First-principles data

Calculations on Na4AuHCl2 in P2/m with r²SCAN yield a formation energy of -1.1 eV per atom.